Computed values

formula & symmetry & system & theory & nearest-neighbour Na–O distance, charge state 0 [Å] & distance of the Na atom from the lattice site, charge 0 [Å] & nearest-neighbour Na–O distance, charge state -1 [Å] & distance of the Na atom from the lattice site, charge -1 [Å] \\
\hline
MgZnO2 & Pmc21 & Na on Mg's site, an ordered alloy & r2SCAN & 2.14 & 0.04 & 2.17 & 0.01 \\